MoWS₂Se₂ in P6̄m2, substitutional Fe impurity at the Mo site, 25% Fe-doped
functional: rev-vdW-DF2
total spin moment ms of the cell: 2.002 μB
maximum site-projected spin moment: 1.801 μB

magnesite (magnesium carbonate), neutral interstitial Li, 40-atom simulation cell
functional: DFT-PBE
total spin moment ms of the cell: 1 μB
maximum site-projected spin moment: 0.364 μB

ZrO₂ (zirconia) in Pbcn, neutral Zr vacancy, 24-atom simulation cell
functional: DFT-PBE
total spin moment ms of the cell: 4 μB
maximum site-projected spin moment: 0.664 μB

MnSe in R-3m, Ga substituting for Mn, 1 in 14
functional: DFT-PBE
total spin moment ms of the cell: 4 μB
maximum site-projected spin moment: 4.167 μB

InGaAl2N4 in Cm, Mg substituting for Al (site 2 of 4), 1 in 8
functional: DFT-HSE06
remark: doubtful
total spin moment ms of the cell: 0.500 μB
maximum site-projected spin moment: 0.117 μB

PbSbO₂Br in I4mm, neutral Br vacancy, 25-atom simulation cell
functional: DFT-PBE
remark: doubtful
total spin moment ms of the cell: 0.101 μB
maximum site-projected spin moment: 0.004 μB

Li2MnO2 in P-3m1, N substituting for O, 25% N
functional: DFT-PBEsol
total spin moment ms of the cell: 9 μB

Zn₂SSe in R3m, neutral Zn vacancy (next to 3 S and 1 Se), 28-atom simulation cell
functional: LAK
remark: doubtful: the moment doesn't fit the electron count, so bands are partly filled on this k-mesh
total spin moment ms of the cell: 0.593 μB
maximum site-projected spin moment: 0.108 μB